We ran PBEsol on AgCaLaTe$_3$(010) surface (space group P2$_1$/m) (thickness t = 8.7 Å) and found that its ionization potential is 4.9 eV.

We ran r2SCAN+rVV10 on pyrite-type LiO$_2$(001) surface (thickness t = 9.6 Å) and found that its ionization potential is 5.1 eV.